Relaxed structures from a DFT study of these cases:
- an O vacancy with added 2 F near the interface of amorphous Al2O3 on amorphous SiO2
- an O vacancy near the interface of amorphous Al2O3 on amorphous SiO2

They can include metastable forms and reference structures, such as a clean host or a free molecule. Learned potentials proposed many of the starting structures, and made any amorphous part.

A periodic cell (Al52F2O147Si35, charge +1, net moment 1 μB), relaxed in r2SCAN:
236
Lattice="11 0 0 0 11 0 0 0 24.3453" pbc="T T T"
Al 2.366 8.402 0.032
Al 5.355 0.997 0.109
Al 2.494 2.901 0.134
O 2.87 6.341 0.188
Si 7.108 7.395 0.249
O 1.039 1.949 0.369
Si 8.892 5.136 0.401
O 4.17 8.71 0.35
O 4.071 2.151 0.491
Al 5.993 4.788 0.576
O 2.342 10.284 0.606
Al 0.841 0.216 0.758
Al 10.512 2.792 0.851
O 7.649 4.33 1.143
O 9.444 1.513 1.181
O 6.052 6.515 1.179
Al 9.829 7.753 1.199
O 8.067 8.277 1.261
O 9.544 6.023 1.634
Al 3.81 10.019 1.595
O 5.116 0.201 1.729
O 1.844 7.986 1.691
O 2.646 3.674 1.779
Al 2.376 6.308 1.917
O 5.436 4.078 2.077
Al 4.176 2.907 2.172
O 10.912 3.508 2.425
Al 8.49 1.215 2.549
O 0.585 10.88 2.513
O 10.474 8.539 2.572
Al 1.224 9.206 2.837
O 7.467 10.795 2.771
O 1.198 5.503 2.943
Al 5.435 6.754 2.906
Al 7.397 9.05 2.862
Al 7.122 4.074 2.979
Al 10.33 5.134 2.964
O 5.778 8.442 2.967
O 7.08 2.24 3.091
Al 5.922 0.837 3.245
Al 1.529 3.65 3.194
O 3.694 6.396 3.162
O 3.047 9.893 3.173
O 4.412 1.986 3.66
O 8.743 4.351 3.699
Al 0.289 0.886 3.943
O 1.676 1.961 3.891
O 6.357 5.589 3.944
O 9.538 1.274 3.978
O 8.342 8.336 4.142
O 10.148 6.261 4.293
Al 10.16 8.001 4.299
O 2.748 4.035 4.497
O 0.948 8.578 4.47
Al 3.056 5.729 4.74
Al 3.847 10.305 4.669
O 5.535 10.836 4.681
Al 3.147 2.323 5.016
Al 9.105 5.181 5.286
Al 9.339 2.22 5.447
O 10.87 3.054 5.452
O 0.208 10.869 5.469
O 3.552 8.812 5.6
O 2.991 0.543 5.65
Al 6.2 5.934 5.755
O 4.375 5.735 5.873
O 1.914 6.563 5.929
Al 7.884 8.21 5.917
Al 1.861 8.313 5.894
O 8.028 6.346 6.069
O 7.963 10.036 6.085
Al 6.525 0.052 6.193
O 8.497 3.627 6.171
O 6.1 7.71 6.168
O 9.871 8.346 6.154
Al 9.679 10.298 6.504
Al 1.56 0.09 6.562
O 6.628 1.7 6.562
O 10.346 5.434 6.651
O 9.442 1.109 6.815
O 3.485 2.976 6.889
Al 4.747 8.561 6.854
Al 10.729 3.78 7.002
O 6.087 4.585 6.998
Al 7.131 3.195 7.191
O 5.606 10.04 7.246
O 1.67 9.457 7.321
Al 4.308 4.607 7.365
Al 1.525 5.847 7.508
Al 9.665 6.845 7.504
O 1.3 4.125 7.643
O 1.145 1.302 7.745
Al 2.198 2.708 8.149
O 8.38 8.042 8.138
O 3.152 5.79 8.252
O 0.355 6.97 8.334
O 9.974 10.309 8.318
Al 10.385 1.164 8.382
O 10.08 2.987 8.472
O 4.028 8.748 8.493
O 8.892 5.721 8.844
O 7.439 3.384 8.972
Al 2.44 9.336 8.958
Al 5.675 9.7 8.989
O 4.58 4.139 9.223
Al 8.732 9.443 9.299
Al 9.057 4.05 9.421
Al 7.654 6.885 9.416
O 7.282 10.425 9.404
O 5.006 0.224 9.69
O 6.197 8.056 9.701
O 1.988 2.696 9.921
Al 6.133 4.009 9.99
Al 3.344 5.199 10.005
O 2.403 10.776 9.972
Al 0.644 6.837 10.058
O 10.841 0.996 10.213
O 1.531 5.343 10.235
O 1.939 8.083 10.187
O 6.594 5.697 10.4
Al 6.606 0.775 10.482
O 8.456 7.946 10.643
Al 1.607 1.197 10.815
O 8.273 1.329 10.807
O 9.754 4.178 11.014
O 4.02 6.628 10.963
O 9.478 9.971 10.976
O 6.015 2.627 11.146
Al 4.015 10.779 11.085
Si 9.609 0.592 11.232
Al 5.743 7.134 11.163
O 10.439 7.37 11.154
Al 1.383 3.923 11.373
Si 2.977 7.832 11.473
O 3.904 9.105 11.597
O 3.201 4.136 11.71
O 5.758 0.039 11.923
Si 9.688 8.585 11.965
O 3.007 0.841 12.095
O 0.888 2.338 12.201
O 7.609 4.104 12.512
Si 9.194 4.409 12.517
Si 6.435 3.051 12.707
O 0.815 4.947 12.698
O 2.118 7.293 12.692
O 6.216 7.713 12.701
F -0.001 9.156 12.71
O 9.978 0.798 12.773
F 9.266 5.875 13.063
O 8.685 8.477 13.204
Si 3.627 4.014 13.298
Si 10.749 2.087 13.396
O 5.237 3.919 13.355
Si 6.051 0.284 13.505
O 6.821 1.727 13.555
O 9.804 3.359 13.552
Si 1.614 6.001 13.588
Si 3.183 1.057 13.73
Si 7.17 8.439 13.778
O 3.058 2.647 13.978
O 3.004 5.277 14.098
O 6.825 10.023 14.077
O 4.611 0.484 14.196
O 2.09 0.17 14.494
O 0.663 6.565 14.737
O 0.158 1.749 14.898
O 7.097 7.73 15.219
Si 1.042 0.626 15.651
Si 10.971 6.575 16.189
O 0.187 10.402 16.199
O 9.807 5.456 16.387
O 10.295 8.02 16.471
O 1.841 1.315 16.843
Si 6.892 7.844 16.823
O 1.151 6.302 17.241
O 5.407 7.325 17.198
Si 10.665 9.348 17.311
O 7.129 9.419 17.27
O 7.794 6.705 17.532
O 8.171 1.177 17.602
O 1.728 3.766 17.65
Si 8.856 5.51 17.717
O 8.222 4 17.917
O 3.234 8.373 17.923
Si 1.875 2.249 18.144
O 9.444 9.971 18.14
Si 7.964 10.586 18.09
Si 1.877 5.267 18.226
O 3.432 5.724 18.231
Si 4.237 7.143 18.27
O 0.729 8.969 18.444
Si 8.018 2.518 18.579
O 3.303 2.025 18.874
O 9.771 6.053 18.945
Si 2.217 9.008 19.003
O 0.745 1.763 19.225
O 6.524 2.29 19.205
O 2.595 10.532 19.286
O 7.253 10.764 19.544
O 1.139 5.261 19.679
O 4.74 7.265 19.826
Si 3.32 0.803 19.942
O 9.047 2.433 19.854
Si 6.321 0.964 20.141
O 4.821 0.409 20.233
Si 10.688 5.747 20.248
O 2.351 8.101 20.338
Si 0.793 1.407 20.827
Si 3.683 7.505 21.043
O 9.752 4.71 21.052
O 2.381 1.252 21.211
Si 9.571 3.146 21.227
O 10.989 0.092 21.285
O 10.984 6.86 21.346
O 6.619 1.361 21.65
O 0.046 2.594 21.624
O 3.382 6.181 21.906
O 4.302 8.615 22.041
O 9.888 8.979 22.125
O 8.529 2.889 22.436
Si 10.1 10.518 22.53
Si 10.991 7.876 22.587
O 8.687 0.273 22.705
Si 7.708 1.544 22.809
O 1.498 8.362 22.912
O 2.469 4.069 23.252
Si 3.42 5.357 23.292
Si 5.045 9.14 23.34
O 5.124 10.713 23.359
O 6.453 8.351 23.514
O 4.945 4.888 23.603
O 7.981 6.207 23.877
O 10.466 7.338 24.026
O 10.809 10.503 23.967
O 6.878 1.741 24.183
O 10.011 4.158 24.229

A periodic cell (Al52F2O147Si35, charge +2), relaxed in r2SCAN:
236
Lattice="11 0 0 0 11 0 0 0 24.3453" pbc="T T T"
Al 2.401 8.3 0.037
Al 5.346 0.967 0.116
Al 2.506 2.88 0.172
O 2.892 6.282 0.206
Si 7.125 7.344 0.228
O 4.204 8.635 0.348
O 1.071 1.902 0.374
Si 8.909 5.083 0.428
O 4.084 2.139 0.538
Al 6.018 4.745 0.596
O 2.372 10.201 0.598
Al 0.894 0.16 0.71
Al 10.543 2.755 0.824
O 9.448 1.493 1.111
O 7.669 4.286 1.202
O 6.074 6.48 1.181
Al 9.85 7.682 1.21
O 8.092 8.227 1.236
Al 3.841 9.948 1.584
O 5.12 0.152 1.73
O 9.544 5.953 1.688
O 1.881 7.912 1.709
O 2.619 3.646 1.837
Al 2.4 6.23 1.939
O 5.436 4.072 2.117
Al 4.166 2.904 2.209
O 10.92 3.479 2.408
Al 8.496 1.19 2.468
O 10.511 8.511 2.55
O 0.64 10.842 2.475
O 7.483 10.778 2.719
Al 7.405 9.042 2.78
Al 1.266 9.16 2.817
Al 5.462 6.735 2.897
Al 7.097 4.038 3.013
Al 10.388 5.084 3.006
O 1.214 5.475 3.014
O 5.794 8.427 2.951
O 7.092 2.2 3.089
Al 5.935 0.802 3.22
O 3.73 6.357 3.171
O 3.073 9.848 3.168
Al 1.504 3.63 3.302
O 4.42 1.944 3.667
Al 0.319 0.83 3.881
O 9.596 1.3 3.881
O 8.692 4.147 3.885
O 1.645 1.959 4.023
O 6.412 5.604 3.965
O 8.374 8.401 4.078
O 10.07 6.279 4.242
Al 10.183 8.019 4.281
O 2.839 4.011 4.514
O 0.958 8.564 4.471
Al 3.88 10.283 4.652
O 5.566 10.827 4.678
Al 3.118 5.712 4.756
Al 3.199 2.301 5.051
Al 9.323 2.58 5.07
O 10.802 3.561 5.16
Al 9.194 5.247 5.352
O 0.257 10.851 5.412
O 3.587 8.795 5.595
O 3.046 0.513 5.659
Al 6.252 5.969 5.78
Al 7.922 8.284 5.796
O 4.42 5.809 5.921
O 1.94 6.541 5.885
Al 1.9 8.286 5.879
O 8.083 6.417 6.122
O 9.817 8.363 6.146
O 7.98 10.125 6.08
Al 6.509 0.113 6.195
O 6.171 7.772 6.161
Al 9.674 10.592 6.322
O 8.656 3.756 6.364
Al 1.598 0.06 6.54
O 9.632 1.422 6.556
O 6.702 1.759 6.554
O 10.452 5.555 6.71
Al 4.782 8.57 6.848
O 3.535 2.972 6.908
Al 10.592 3.783 6.919
O 6.122 4.59 6.982
Al 7.203 3.237 7.229
O 5.598 10.076 7.247
O 1.708 9.436 7.311
Al 4.326 4.621 7.374
Al 1.386 5.774 7.39
O 1.228 4.03 7.497
Al 9.697 6.961 7.517
O 1.191 1.296 7.7
Al 2.199 2.726 8.11
O 9.95 10.555 8.126
O 3.023 5.672 8.231
Al 10.442 1.302 8.277
O 0.403 7.048 8.31
O 10.114 3.044 8.52
O 8.605 8.134 8.452
O 4.083 8.702 8.517
O 8.941 5.769 8.864
Al 2.468 9.295 8.947
O 7.469 3.434 9.013
Al 5.694 9.73 8.993
Al 8.745 9.746 9.087
O 4.628 4.212 9.233
O 7.267 10.601 9.281
Al 9.084 4.103 9.449
Al 7.767 6.937 9.549
O 4.98 0.212 9.72
O 6.365 8.167 9.817
O 1.975 2.686 9.89
Al 6.165 4.076 10.019
Al 3.303 5.17 9.993
Al 0.648 6.808 9.993
O 2.4 10.727 9.973
O 10.825 0.931 10.162
O 1.895 8.076 10.22
O 1.473 5.32 10.264
O 6.618 5.769 10.428
Al 6.564 0.847 10.494
Al 1.604 1.171 10.777
O 8.261 1.325 10.835
O 4.009 6.623 10.945
O 9.35 9.886 10.88
O 6.024 2.655 11.146
O 9.746 4.245 11.052
O 8.801 7.386 11.091
O 10.306 7.391 11.086
Al 4.004 10.743 11.111
Si 9.593 0.561 11.183
Al 5.723 7.196 11.175
Al 1.348 3.894 11.392
Si 2.951 7.799 11.49
O 3.906 9.058 11.625
O 3.17 4.127 11.7
O 5.763 0.043 11.934
O 2.989 0.824 12.084
Si 9.667 8.683 12.05
O 0.845 2.288 12.163
O 7.586 4.151 12.533
Si 9.185 4.394 12.566
F 0.078 9.183 12.573
O 10.001 0.67 12.722
Si 6.43 3.07 12.721
O 2.056 7.245 12.675
O 6.333 7.749 12.683
O 0.796 4.883 12.75
F 9.323 5.826 13.198
Si 3.599 4.004 13.292
O 8.738 8.658 13.324
Si 10.723 1.994 13.369
O 5.207 3.906 13.354
Si 6.036 0.311 13.521
O 9.738 3.235 13.51
O 6.827 1.743 13.554
Si 1.591 5.962 13.62
Si 3.151 1.055 13.723
Si 7.181 8.488 13.84
O 2.997 2.645 13.955
O 3.005 5.275 14.098
O 6.774 10.048 14.134
O 4.594 0.531 14.192
O 2.079 0.137 14.475
O 0.649 6.55 14.758
O 0.119 1.66 14.87
O 7.113 7.727 15.242
Si 1.031 0.569 15.649
Si 10.96 6.531 16.221
O 0.198 10.334 16.2
O 9.8 5.409 16.4
O 10.279 7.973 16.497
O 1.829 1.285 16.819
Si 6.892 7.807 16.858
O 5.405 7.272 17.195
O 1.151 6.249 17.254
Si 10.66 9.303 17.334
O 7.12 9.377 17.309
O 7.796 6.663 17.548
O 8.152 1.137 17.617
O 1.708 3.711 17.655
Si 8.85 5.458 17.736
O 8.208 3.955 17.927
O 3.214 8.288 17.915
Si 1.86 2.193 18.144
O 9.444 9.946 18.149
Si 7.959 10.552 18.12
Si 1.877 5.207 18.236
O 3.437 5.651 18.229
Si 4.234 7.074 18.267
O 0.721 8.918 18.464
Si 8.003 2.476 18.598
O 3.285 1.971 18.875
O 9.773 5.991 18.961
Si 2.22 8.945 19.001
O 0.726 1.684 19.208
O 6.513 2.253 19.231
O 2.623 10.468 19.243
O 7.255 10.732 19.578
O 1.146 5.207 19.691
O 4.741 7.206 19.821
Si 3.313 0.74 19.934
O 9.038 2.388 19.866
Si 6.314 0.928 20.17
O 4.815 0.372 20.256
Si 10.693 5.685 20.262
O 2.359 8.055 20.348
Si 0.769 1.322 20.81
Si 3.695 7.459 21.043
O 9.765 4.649 21.075
O 2.353 1.151 21.198
Si 9.576 3.085 21.241
O 10.938 0.017 21.252
O 10.991 6.804 21.354
O 0.051 2.517 21.621
O 6.609 1.327 21.681
O 3.409 6.14 21.924
O 4.316 8.576 22.034
O 9.877 8.899 22.171
O 8.551 2.817 22.463
Si 10.082 10.451 22.525
Si 10.993 7.799 22.608
O 8.661 0.19 22.725
Si 7.712 1.484 22.833
O 1.499 8.286 22.939
O 2.487 4.025 23.272
Si 3.447 5.306 23.3
Si 5.061 9.095 23.333
O 5.121 10.667 23.381
O 6.475 8.304 23.497
O 4.968 4.834 23.625
O 7.986 6.131 23.892
O 10.83 10.473 23.941
O 10.476 7.232 24.045
O 6.881 1.696 24.211
O 10.029 4.128 24.226

A periodic cell (Al52F2O147Si35, charge +2), relaxed in r2SCAN:
236
Lattice="11 0 0 0 11 0 0 0 24.3453" pbc="T T T"
Al 5.356 0.971 0.142
Al 2.447 8.329 0.057
Al 2.533 2.91 0.163
O 2.905 6.317 0.197
Si 7.148 7.363 0.23
O 1.099 1.929 0.393
Si 8.92 5.099 0.41
O 4.245 8.659 0.361
O 4.095 2.151 0.534
Al 6.029 4.774 0.579
O 2.425 10.222 0.633
Al 0.955 0.183 0.745
Al 10.566 2.775 0.846
O 9.449 1.527 1.141
O 7.678 4.297 1.151
O 6.11 6.498 1.196
Al 9.87 7.719 1.21
O 8.118 8.271 1.214
O 9.581 5.993 1.637
O 5.131 0.172 1.748
O 1.925 7.938 1.717
Al 3.883 9.934 1.653
O 2.661 3.702 1.81
Al 2.424 6.251 1.948
O 5.458 4.081 2.08
Al 4.191 2.925 2.211
O 10.955 3.499 2.418
Al 8.497 1.226 2.512
O 10.569 8.511 2.548
O 0.669 10.855 2.492
O 7.491 10.804 2.734
Al 7.435 9.069 2.771
Al 5.473 6.726 2.943
O 5.812 8.435 2.9
Al 1.314 9.172 2.853
Al 7.12 4.062 3
Al 10.35 5.106 2.988
O 1.212 5.499 2.997
O 7.098 2.232 3.116
O 3.729 6.377 3.2
O 3.108 9.819 3.23
Al 5.918 0.831 3.258
Al 1.552 3.658 3.257
O 4.434 1.989 3.68
O 8.761 4.338 3.694
Al 0.328 0.852 3.899
O 9.598 1.306 3.904
O 1.671 1.979 3.977
O 6.369 5.537 3.977
O 8.43 8.35 4.001
O 10.127 6.253 4.299
Al 10.233 7.992 4.276
O 2.82 4.042 4.516
O 0.994 8.545 4.486
O 5.546 10.79 4.649
Al 3.057 5.751 4.797
Al 3.893 10.177 4.772
Al 3.191 2.305 5.065
Al 9.338 2.322 5.32
Al 9.076 5.184 5.31
O 10.81 3.276 5.355
O 0.232 10.856 5.412
O 6.113 7.818 5.645
O 3.024 0.488 5.666
Al 7.909 8.221 5.701
O 3.578 8.689 5.692
Al 6.191 5.944 5.814
Al 1.879 8.279 5.941
O 4.355 5.886 5.964
O 1.858 6.523 5.987
O 7.964 10.022 6.027
O 8.394 3.621 6.106
O 7.992 6.387 6.073
O 9.833 8.352 6.11
Al 6.482 10.965 6.176
Al 9.682 10.359 6.365
Al 1.565 0.073 6.551
O 6.562 1.592 6.618
O 9.471 1.183 6.658
O 10.27 5.46 6.68
O 3.447 2.977 6.878
O 5.993 4.464 6.901
Al 4.847 8.228 6.936
Al 10.746 3.827 6.994
Al 7.062 3.117 7.147
O 5.561 9.884 7.15
O 1.57 9.445 7.317
Al 4.266 4.64 7.398
Al 1.525 5.883 7.62
Al 9.65 6.886 7.554
O 1.118 1.333 7.684
O 1.299 4.152 7.666
O 5.973 7.099 7.906
Al 2.194 2.717 8.174
O 9.9 10.405 8.171
Al 10.355 1.204 8.294
O 3.148 5.869 8.319
O 8.437 8.068 8.279
O 10.021 2.999 8.41
O 0.299 6.964 8.407
O 3.905 8.821 8.471
O 8.741 5.675 8.742
O 7.34 3.336 8.943
Al 5.384 9.87 8.885
Al 2.311 9.303 8.971
Al 8.568 9.644 9.009
Al 7.368 6.756 9.077
O 4.396 4.046 9.2
O 7.068 10.479 9.244
Al 8.957 4.039 9.354
O 4.814 0.333 9.696
O 1.84 2.656 9.918
Al 5.981 3.95 9.916
O 2.272 10.741 9.982
Al 3.315 5.272 10.076
O 10.7 0.848 10.151
O 6.273 5.696 10.203
Al 0.551 6.853 10.169
O 1.882 8.063 10.224
F 5.598 8.617 10.227
O 1.472 5.351 10.262
Al 6.459 0.785 10.466
O 7.688 7.565 10.734
Al 1.474 1.148 10.798
O 8.162 1.172 10.835
O 9.193 9.723 10.78
O 9.676 4.172 10.935
O 5.906 2.586 11.098
O 4.004 6.695 11.071
Al 3.886 10.759 11.123
Si 9.482 0.358 11.158
O 10.277 7.395 11.158
Al 1.304 3.872 11.344
Al 5.849 7.165 11.272
Si 8.96 8.176 11.543
Si 2.892 7.841 11.558
O 3.124 4.126 11.698
O 3.603 9.205 11.863
O 5.664 10.991 11.899
O 2.918 0.896 12.072
O 0.74 2.253 12.146
O 7.475 4.129 12.351
Si 9.088 4.311 12.434
Si 6.335 3.044 12.648
O 9.983 0.501 12.677
O 0.705 4.822 12.722
O 1.903 7.222 12.65
O 6.048 7.671 12.909
F 9.208 5.732 13.093
O 8.562 8.46 13.063
Si 10.598 1.901 13.296
O 5.151 3.899 13.331
Si 3.538 4.011 13.29
O 9.557 3.108 13.376
Si 5.972 0.281 13.473
O 6.751 1.726 13.488
Si 1.481 5.932 13.577
Si 3.101 1.07 13.705
Si 7.098 8.456 13.837
O 2.953 2.655 13.977
O 2.908 5.274 14.08
O 6.771 10.049 14.089
O 4.539 0.514 14.168
O 2.017 0.168 14.47
O 0.546 6.5 14.74
O 10.985 1.633 14.821
O 7.208 7.798 15.297
Si 0.952 0.607 15.614
Si 10.912 6.553 16.21
O 0.173 10.354 16.209
O 9.748 5.444 16.445
O 10.246 8 16.513
O 1.721 1.36 16.787
Si 6.898 7.876 16.882
O 1.117 6.305 17.244
O 5.397 7.348 17.183
Si 10.642 9.329 17.339
O 7.098 9.444 17.355
O 1.709 3.778 17.639
O 7.766 6.734 17.63
O 8.148 1.196 17.659
Si 8.814 5.519 17.778
O 3.206 8.355 17.921
O 8.163 4.021 17.975
Si 1.835 2.254 18.106
Si 7.958 10.605 18.15
Si 1.869 5.273 18.212
O 3.426 5.722 18.208
O 9.437 9.988 18.17
Si 4.229 7.139 18.256
O 0.703 8.946 18.477
Si 7.991 2.537 18.627
O 3.272 1.995 18.809
O 9.747 6.035 19.006
Si 2.203 8.995 19.008
O 0.715 1.787 19.212
O 6.507 2.304 19.273
O 2.588 10.522 19.26
O 7.266 10.785 19.616
O 1.151 5.267 19.68
O 4.739 7.258 19.811
Si 3.305 0.801 19.905
O 9.035 2.467 19.891
O 4.803 0.427 20.249
Si 6.306 0.968 20.192
Si 10.712 5.745 20.271
O 2.363 8.11 20.358
Si 0.784 1.409 20.801
Si 3.702 7.503 21.043
O 9.805 4.713 21.121
O 10.963 0.09 21.24
O 2.367 1.251 21.175
Si 9.574 3.152 21.268
O 0.019 6.875 21.352
O 6.605 1.369 21.704
O 0.038 2.561 21.654
O 3.402 6.179 21.912
O 4.329 8.607 22.045
O 9.93 8.982 22.157
O 8.522 2.889 22.47
Si 10.123 10.538 22.524
Si 0.039 7.872 22.603
O 8.7 0.269 22.724
Si 7.712 1.535 22.855
O 1.54 8.357 22.95
O 2.509 4.055 23.259
Si 3.46 5.344 23.29
Si 5.09 9.116 23.342
O 5.175 10.687 23.377
O 6.495 8.31 23.485
O 4.987 4.886 23.6
O 8.021 6.169 23.873
O 10.879 10.555 23.935
O 10.498 7.326 24.026
O 6.892 1.715 24.233
O 10.049 4.135 24.223

A periodic cell (Al52F2O147Si35), relaxed in r2SCAN:
236
Lattice="11 0 0 0 11 0 0 0 24.3453" pbc="T T T"
Al 2.511 8.401 0.097
Al 5.377 0.955 0.177
Al 2.607 2.958 0.201
Si 7.231 7.401 0.153
O 2.987 6.288 0.277
O 4.324 8.607 0.281
O 1.187 1.966 0.434
Si 8.967 5.133 0.423
O 4.156 2.179 0.569
Al 6.048 4.925 0.684
O 2.57 10.187 0.733
Al 1.13 0.201 0.763
Al 10.633 2.807 0.86
O 9.483 1.592 1.12
O 8.198 8.379 1.1
O 7.709 4.359 1.164
O 6.246 6.611 1.164
Al 9.923 7.753 1.187
O 9.624 6.035 1.657
O 5.172 0.181 1.78
O 2.738 3.752 1.846
O 2.018 7.95 1.758
Al 4.171 9.708 1.796
Al 2.554 6.291 2.026
O 5.498 4.136 2.139
Al 4.261 2.957 2.238
O 0.036 3.562 2.423
Al 8.508 1.298 2.467
O 10.612 8.57 2.517
O 0.744 10.903 2.497
Al 7.425 9.143 2.602
O 5.705 8.646 2.686
O 7.524 10.865 2.725
Al 1.39 9.221 2.844
Al 7.132 4.133 3.046
Al 10.403 5.146 3.003
O 1.321 5.549 3.092
O 7.116 2.276 3.155
Al 5.941 0.862 3.278
Al 1.617 3.7 3.275
O 3.165 9.81 3.271
O 3.802 6.514 3.358
Al 5.531 7.058 3.543
O 4.463 2.019 3.715
O 8.812 4.316 3.709
O 8.352 8.329 3.844
Al 0.348 0.909 3.881
O 9.62 1.347 3.855
O 1.707 2.018 3.987
O 6.425 5.543 4.107
Al 10.228 8.04 4.211
O 10.119 6.304 4.288
O 0.992 8.59 4.467
O 2.874 4.07 4.564
O 5.525 10.818 4.665
Al 3.023 5.789 4.833
Al 3.875 10.207 4.814
Al 3.197 2.325 5.08
Al 9.307 2.386 5.241
Al 9.05 5.237 5.276
O 6.006 7.753 5.281
O 10.806 3.263 5.37
O 0.211 10.902 5.39
Al 7.83 8.245 5.531
O 3.009 0.508 5.71
O 3.538 8.703 5.703
Al 1.839 8.299 5.928
O 7.909 10.027 5.923
Al 6.202 5.976 6.014
O 1.802 6.548 5.994
O 9.773 8.441 5.999
O 8.341 3.649 6.107
O 4.307 5.974 6.056
O 8.024 6.483 6.108
Al 6.439 10.939 6.191
Al 9.627 10.378 6.281
Al 1.519 0.087 6.545
O 9.388 1.207 6.587
O 6.472 1.537 6.733
O 10.249 5.473 6.668
O 3.379 2.99 6.908
O 5.91 4.404 6.914
Al 4.819 8.085 6.858
Al 10.654 3.822 6.983
Al 7.016 3.084 7.139
O 5.604 9.724 7.102
O 1.512 9.454 7.308
Al 4.191 4.654 7.423
Al 9.527 6.863 7.513
Al 1.396 5.876 7.584
O 1.046 1.329 7.689
O 1.194 4.144 7.691
O 5.987 6.978 7.752
O 9.816 10.426 8.11
Al 10.267 1.205 8.227
Al 2.106 2.723 8.164
O 3.016 5.842 8.328
O 8.406 8.056 8.305
O 9.935 2.985 8.405
O 0.197 6.969 8.399
O 3.856 8.775 8.432
O 8.645 5.646 8.71
Al 5.331 9.791 8.828
O 7.275 3.305 8.947
Al 2.275 9.268 8.937
Al 7.264 6.736 9.024
Al 8.523 9.637 8.968
O 4.322 4.052 9.214
O 7.008 10.441 9.22
Al 8.876 4.029 9.347
O 4.757 0.268 9.645
O 1.775 2.645 9.916
Al 5.914 3.937 9.902
O 2.211 10.71 9.959
O 10.632 0.829 10.123
Al 3.224 5.261 10.063
Al 0.478 6.845 10.144
O 6.228 5.654 10.223
O 1.824 8.042 10.212
F 5.561 8.528 10.166
O 1.386 5.341 10.295
Al 6.395 0.743 10.415
O 7.635 7.523 10.726
O 9.142 9.701 10.747
Al 1.402 1.124 10.757
O 8.091 1.138 10.822
O 9.598 4.157 10.933
Si 9.421 0.334 11.129
O 5.838 2.555 11.078
O 3.943 6.662 11.066
Al 3.817 10.726 11.073
O 10.233 7.378 11.175
Al 1.236 3.853 11.348
Al 5.81 7.105 11.262
Si 2.837 7.812 11.539
Si 8.899 8.154 11.512
O 3.054 4.097 11.698
O 3.556 9.177 11.835
O 5.599 10.958 11.859
O 2.859 0.867 12.039
O 0.678 2.22 12.132
O 7.408 4.09 12.372
Si 9.017 4.28 12.433
Si 6.268 3 12.627
O 9.918 0.471 12.653
O 1.866 7.2 12.655
O 0.655 4.783 12.752
O 6 7.622 12.904
O 8.507 8.45 13.035
F 9.146 5.693 13.108
Si 10.538 1.866 13.278
O 5.085 3.845 13.326
Si 3.474 3.974 13.28
Si 5.904 0.239 13.433
O 9.498 3.072 13.365
O 6.687 1.679 13.464
Si 1.44 5.907 13.577
Si 3.037 1.035 13.669
Si 7.053 8.42 13.821
O 2.884 2.616 13.962
O 4.474 0.476 14.133
O 2.867 5.242 14.081
O 6.695 10.008 14.062
O 1.956 0.135 14.441
O 10.927 1.597 14.804
O 0.528 6.489 14.752
O 7.2 7.781 15.287
Si 0.915 0.594 15.602
Si 10.928 6.539 16.238
O 0.149 10.349 16.227
O 9.775 5.426 16.488
O 10.267 7.987 16.541
O 1.708 1.367 16.745
Si 6.917 7.861 16.883
O 1.15 6.293 17.249
O 5.419 7.323 17.182
O 7.128 9.434 17.341
Si 10.656 9.316 17.37
O 1.735 3.764 17.633
O 7.795 6.727 17.63
O 8.191 1.186 17.689
Si 8.846 5.52 17.828
O 3.236 8.336 17.914
O 8.205 4.017 18.027
Si 1.852 2.233 18.086
Si 1.885 5.254 18.227
O 3.444 5.699 18.209
O 9.45 9.958 18.208
Si 7.976 10.592 18.166
Si 4.252 7.116 18.26
O 0.746 8.954 18.482
Si 8.039 2.525 18.675
O 3.301 1.956 18.756
O 9.781 6.07 19.038
Si 2.247 8.976 19.016
O 0.744 1.764 19.191
O 6.554 2.297 19.311
O 2.655 10.495 19.273
O 7.265 10.757 19.616
O 1.155 5.234 19.683
O 4.772 7.223 19.805
Si 3.345 0.8 19.898
O 9.085 2.442 19.927
Si 6.357 0.963 20.237
O 4.839 0.469 20.28
Si 10.733 5.738 20.316
O 2.405 8.07 20.346
Si 0.816 1.421 20.797
O 2.406 1.277 21.148
O 9.792 4.711 21.129
Si 3.757 7.51 21.056
O 0.009 0.104 21.232
Si 9.614 3.144 21.309
O 0.1 6.842 21.399
O 0.11 2.602 21.634
O 6.71 1.307 21.739
O 4.419 8.674 21.95
O 3.496 6.215 21.973
O 10.06 8.978 22.2
O 8.598 2.839 22.522
Si 0.165 7.868 22.64
Si 10.237 10.532 22.561
O 8.798 0.225 22.79
Si 7.794 1.481 22.917
O 1.68 8.348 22.941
O 2.588 4.073 23.269
Si 5.154 9.125 23.291
Si 3.54 5.364 23.352
O 6.577 8.339 23.385
O 5.204 10.698 23.379
O 5.061 4.892 23.65
O 8.175 6.232 23.831
O 0.068 10.607 23.922
O 10.678 7.33 24.078
O 6.947 1.639 24.278
O 10.108 4.173 24.251
